Calculated properties

At the optB88-vdW//rev-vdW-DF2 level, the reaction Rh(acac)(cod)* → Rh(cyclo[CCH2CH2CHCHCH2CH2CH])(acac)* + H* on Rh(211) precovered with 5.6 CH3 per nm² (1.78 nm² cell, acac: acetylacetonate, cod: 1,5-cyclooctadiene) (remark: the same calculation in rev-vdW-DF2 missed its lab check on clean surfaces' barriers; the clean surface was searched harder than the layer; it binds differently on the clean surface) shows an energy of the transition state less that on the clean surface, both relative to the gas of 2.48 eV. At the RPBE//rev-vdW-DF2 level, *CH₃OH → *CH₃O + *H on C₆H₆*-precovered Mo(110), 1.7 C₆H₆* nm⁻² (in-plane cell area 1.75 nm²) (remark: the clean surface's cell may differ in width) shows an energy of the transition state less that on the clean surface, both relative to the gas of 0.30 eV. According to RPBE//rev-vdW-DF2, the dissociation of adsorbed HCOOH into adsorbed CHOH and O on the Ru(0001) surface precovered with 1.9 MeCp ligands per nm² (in-plane cell area 1.59 nm²) (remark: the clean surface's cell may differ in width) has an energy of the transition state less that on the clean surface, both relative to the gas of 0.21 eV. At the r2SCAN+rVV10//rev-vdW-DF2 level, the dissociation step *SiH(CH₃)₃ → *SiH(CH₃)₂ + *CH₃ on F/Ir(111) with 11.6 F atoms per nm² already on the surface (in-plane cell area 1.03 nm²) (remark: the same calculation in rev-vdW-DF2 missed its lab check on clean surfaces' barriers; only an estimate, as no saddle converged; the clean surface's value is doubtful; it binds differently on the clean surface) shows an energy of the transition state less that on the clean surface, both relative to the gas of -2.61 eV.